DFT results

At the r²SCAN+rVV10 level, a freestanding HfO2 membrane with (100) faces and 4 cation layers, derived from the polar oIII polymorph (Pca2_1) (polar c direction, relaxed lateral lattice parameters, as-cut area basis, both faces bare) (remark: not checked against measurements; the film left that phase as it relaxed, and what it became depends on the search) shows a mean bond length of O bound to 2 cations (at the surface) of 1.97 Å, a mean Bader charge of O bound to 2 cations (at the surface) of -1.23 e, a mean bond length of O bound to 4 cations (at the surface) of 2.20 Å and a mean Bader charge of O bound to 4 cations (at the surface) of -1.36 e.